With DFT (r2SCAN), we obtain for the aluminum–nitrogen pair, where aluminum replaces silicon and nitrogen is displaced from the center of a vacant nickel site, in nickel monosilicide in Pnma (structure type: MnP, supercell: 96 sites, pair distance: 4.27 Å, site-to-site distance: 4.09 Å, shared host neighbors: none, N coordination: 3 Si + 1 Ni) a nearest N–Si separation of 1.80 Å and an off-center displacement of N of 1.03 Å.